First-principles data

Pca2_1 HfO2 (111) slab in vacuum (5 cation layers), in-plane variable-cell relaxation, area A taken as cut, bare surfaces, polar axis ∥ [001]
functional: r²SCAN+rVV10
remark: not checked against measurements
effective coordination number (ECoN) of cation layer 1 from the positive polar face: 5.7
effective coordination number (ECoN) of cation layer 2 from the positive polar face: 6.7
effective coordination number (ECoN) of cation layer 3 from the positive polar face: 6.6
effective coordination number (ECoN) of cation layer 4 from the positive polar face: 6.7
effective coordination number (ECoN) of cation layer 5 from the positive polar face: 5.7

slab model of the antipolar orthorhombic Pbca Hf0.5Zr0.5O2 (010) surface (free-standing, 6 cation layers), indexed with a = 10.0 Å, b = 5.2 Å, c = 5.1 Å, alternating Hf/Zr layers, no adsorbates
functional: r²SCAN+rVV10
remark: not checked against measurements
effective CN in cation plane 1, counted from the surface of higher vacuum energy: 5.1
effective CN in cation plane 2, counted from the surface of higher vacuum energy: 6.7
effective CN in cation plane 3, counted from the surface of higher vacuum energy: 6.9
effective CN in cation plane 4, counted from the surface of higher vacuum energy: 6.8
effective CN in cation plane 5, counted from the surface of higher vacuum energy: 6.8
effective CN in cation plane 6, counted from the surface of higher vacuum energy: 5.0

Pca2_1 ZrO2 (110) slab in vacuum (8 cation layers), c as the polar axis, 1 O removed from each side per 37 Å² cell, 2 Cl added for every O removed
functional: r²SCAN+rVV10
remark: not checked against measurements
layer-resolved ECoN averaged over both slab faces, cation layer 1 from the surface: 5.8
layer-resolved ECoN averaged over both slab faces, cation layer 2 from the surface: 6.2
layer-resolved ECoN averaged over both slab faces, cation layer 3 from the surface: 6.7
layer-resolved ECoN averaged over both slab faces, cation layer 4 from the surface: 6.7